Q: What does PBE0-D3(BJ) give for the gas-phase reaction BCl2(SH) → BCl2 + SH?
A: The B-S distance to the leaving ligand in the reactant is 1.787 Å, the total Wiberg-Mayer bond order to the leaving ligand is 1.32, the relaxed force constant of the bond that breaks is 344 N/m, the Bader charge on the leaving ligand in the reactant is -0.55 e and the electronic dissociation energy to unrelaxed fragments is 448 kJ/mol.